First-principles data

- KLaC2O6 in Cm, (010) surface, 7.8 Å film: PBE+D4 (remark: doubtful: it includes the strain energy of another functional's geometry) surface energy 0.46 J/m²
- rhombohedral CoZnO3 in R-3, No. 148, neutral O self-interstitial (O_i), 40 atoms per supercell: PBE largest displacement of a host atom 0.860 Å
- cubic OsSe2 in Pa-3, No. 205, neutral Os-on-Se antisite defect (OsSe), 24 atoms per supercell: PBEsol (remark: doubtful) density of electronic states g(E) within roughly 0.4 eV on either side of the Fermi level 0.253 states/eV per atom
- C14 CaMg2 (10-10), 10.8 Å thin film: PBEsol density of electronic states g(E) within roughly 0.2 eV on either side of the Fermi level 0.842 states/eV per atom